Simulation summary

Pd6SiGe2 (P-6) was studied in PW91 (remark: doubtful: it includes the strain energy of another functional's geometry), where its energy of mixing from Pd2Ge and Pd2Si in the P-62m structure equals 5.317 meV/atom.
Pd6Si2Ge (P-6) was studied in r²SCAN (remark: doubtful: it includes the strain energy of another functional's geometry), where its energy of mixing from Pd2Ge and Pd2Si in the P-62m structure equals -15.53 meV/atom.